First-principles data

formula & space group & case & method & result \\
\hline
Nb2N & R-3m & at 8 GPa & SCAN+rVV10 & density of states within about 0.2 eV of the Fermi energy 0.669 states/eV per atom; mean Fermi speed 4.241 10⁵ m/s \\
Al2In2NAs3 & Cm & - & DFT-LDA & volume 21.0 Å³/atom \\